{"compound": "o-Hf₀.₅Zr₀.₅O₂(100) on a-SiO₂", "system": "O vacancy with added H (charge +3; 1.4 Å into the amorphous SiO2 from the interface; nearest its centre are H at 0.0 Å, O at 1.0 Å and O at 1.8 Å) in a stack", "method": "PBEsol on HSE06 geometries", "remark": "atoms' shifts narrowly missed their lab check; one small model of the interface; the alloy is an ordered stand-in; includes a wider rearrangement of the stack; atoms move off their sites; the passivant doesn't stay bonded at the defect", "defect-induced O 1s BE shift in the initial-state approximation (one atom, 1.0 Å from the defect center) [eV]": 1.55, "defect-induced O 1s BE shift in the initial-state approximation (one atom, 1.8 Å from the defect center) [eV]": 1.01, "defect-induced Si 2p BE shift in the initial-state approximation (one atom, 2.5 Å from the defect center) [eV]": 1.46, "defect-induced O 1s BE shift in the initial-state approximation (one atom, 2.5 Å from the defect center) [eV]": 0.90, "defect-induced initial-state O 1s binding-energy shift for one atom 2.7 Å from the defect center (lower-valued of 2 site types at that distance) [eV]": 0.72, "defect-induced O 1s XPS binding energy shift in the initial-state approximation for the one atom of the higher-valued of 2 types located 2.7 Å from the center of the defect [eV]": 1.14}
{"compound": "amorphous Al2O3 on amorphous In3GaZn2O8", "system": "O vacancy (charge 0; 5.2 Å into the amorphous Al2O3 from the interface; nearest its centre are Al at 1.6 Å, Al at 2.0 Å and Al at 2.1 Å) in a stack", "method": "PBEsol on HSE06 geometries", "remark": "atoms' shifts narrowly missed their lab check; one small model of the interface", "defect-induced O 1s BE shift in the initial-state approximation (one atom, 3.2 Å from the defect center) [eV]": -0.03, "defect-induced Al 2p BE shift in the initial-state approximation (one atom, 3.4 Å from the defect center) [eV]": 0.14, "defect-induced Al 2p BE shift in the initial-state approximation (one atom, 3.6 Å from the defect center) [eV]": 0.04, "defect-induced O 1s BE shift in the initial-state approximation (one atom, 3.7 Å from the defect center) [eV]": 0.15}
{"compound": "nitrided SiO2 on 4H-SiC(11-20)", "system": "interstitial H (charge +1; 0.1 Å into the amorphous SiO2 from the interface; nearest its centre are H at 0.0 Å, N at 1.0 Å and Si at 2.3 Å) in a stack", "method": "PBEsol on HSE06 geometries", "remark": "atoms' shifts narrowly missed their lab check; one small model of the interface", "defect-induced initial-state O 1s binding-energy shift for one atom 2.9 Å from the defect center (lower-valued of 2 site types at that distance) [eV]": 0.49, "defect-induced O 1s XPS binding energy shift in the initial-state approximation for the one atom of the higher-valued of 2 types located 2.9 Å from the center of the defect [eV]": 0.68, "defect-induced Si 2p BE shift in the initial-state approximation (one atom, 3.0 Å from the defect center) [eV]": 0.58, "defect-induced O 1s BE shift in the initial-state approximation (one atom, 3.0 Å from the defect center) [eV]": 0.47, "defect-induced Si 2p BE shift in the initial-state approximation (one atom, 3.2 Å from the defect center) [eV]": 0.54, "defect-induced N 1s BE shift in the initial-state approximation (one atom, 3.2 Å from the defect center) [eV]": 0.58}
{"compound": "amorphous Al₂O₃ on an amorphous InGaZnO₄ substrate", "system": "O vacancy with added H (charge +3; 3.4 Å into the amorphous Al2O3 from the interface; nearest its centre are H at 0.0 Å, O at 1.0 Å and O at 1.5 Å) in a stack", "method": "PBEsol on HSE06 geometries", "remark": "atoms' shifts narrowly missed their lab check; one small model of the interface; includes a wider rearrangement of the stack; atoms move off their sites; the passivant doesn't stay bonded at the defect", "defect-induced O 1s BE shift in the initial-state approximation (one atom, 1.0 Å from the defect center) [eV]": 1.22, "defect-induced O 1s BE shift in the initial-state approximation (one atom, 1.5 Å from the defect center) [eV]": 0.93, "defect-induced Al 2p BE shift in the initial-state approximation (one atom, 2.3 Å from the defect center) [eV]": 0.67, "defect-induced Al 2p BE shift in the initial-state approximation (one atom, 2.4 Å from the defect center) [eV]": 0.43, "defect-induced O 1s BE shift in the initial-state approximation (one atom, 2.6 Å from the defect center) [eV]": 0.36, "defect-induced Al 2p BE shift in the initial-state approximation (one atom, 2.6 Å from the defect center) [eV]": 0.61}